DFT results

[vdW-DF2] Ru(EtCp)2 adsorbed on bare β-Mo2N(001), coverage 0.69 per nm², intact (remark: partly dissociated, with a bond stretched by over 18%; the surface is metastable, as it has a lower form): shortest bond from adsorbate Ru to surface Mo = 2.76 angstrom